| Crystal | System | Theory | Remark | Harmonic vibrational wavenumber ν̃ [cm^-1] |
|---|---|---|---|---|
| α-cristobalite SiO2(101) with 4.9 single silanols per nm² | band of the bend of OH bonded to Si (the higher in wavenumber of 2 such; one mode per cell) at the reacting site after the step O-HfI3* + NH3 → O-HfI2(NH2)* + HI (earlier: HfI4 binds at O-H and loses I as HI), 1.6 nm² cell | rev-vdW-DF2 | such values missed their lab check in r2SCAN+rVV10; the product may have lower forms | 1124 |